Q: What does DD-RSH-CAM give for a Pd substitutional on Li (Pd(Li)) in ferroelectric lithium metatantalate?
A: The distance from the Pd atom to its nearest neighbour, O (charge -1) is 2.08 Å and the displacement of the Pd atom from the lattice site (charge -1) is 0.73 Å.

Q: What does r²SCAN give for a Pd substitutional on Hf (Pd(Hf)) in HfSiO4 (hafnium(IV) silicate) (I41/amd) (remark: this charge state isn't settled)?
A: The distance from the Pd atom to its nearest neighbour, O (charge +2) is 1.93 Å, the displacement of the Pd atom from the lattice site (charge +2) is 0.44 Å, the distance from the Pd atom to its nearest neighbour, O (charge 0) is 1.98 Å, the displacement of the Pd atom from the lattice site (charge 0) is 0.45 Å, the distance from the Pd atom to its nearest neighbour, O (charge -1) is 2.03 Å and the displacement of the Pd atom from the lattice site (charge -1) is 0.35 Å.

Task: estimate the DD-RSH-CAM result for an interstitial Pd atom (Pd(i)) in ceria (ceric oxide).
Answer: distance from the Pd atom to its nearest neighbour, O (charge +4) 2.01 Å, distance from the Pd atom to its nearest neighbour, O (charge +2) 2.03 Å, distance from the Pd atom to its nearest neighbour, O (charge +1) 2.24 Å, distance from the Pd atom to its nearest neighbour, O (charge 0) 2.42 Å and distance from the Pd atom to its nearest neighbour, O (charge -1) 2.43 Å